crystal  space group  functional  remark  theoretical Eb of the optical-gap exciton [eV]
Sr3Ga3N5  #2  the Wannier-Mott model (on r²SCAN's masses and permittivity)  by the Wannier-Mott model  0.07
beta-NaFeO2-type zinc germanium nitride  -  the Wannier-Mott model (on r²SCAN's masses and permittivity)  by the Wannier-Mott model  0.06